Computed values

Within MACE-MPA-0 (machine-learned potential), CrAl₃ [I4/mmm, tetragonal] (+1% axial strain in the [001] direction) (remark: not the ground state) is found to have an average volume per atom of 14.6 Å3/atom.
nickel(IV) oxide [Fm3̄m, cubic] was studied in RPA@r2SCAN, where its total energy with respect to the P3̄m1 structure equals 476.9 meV per atom.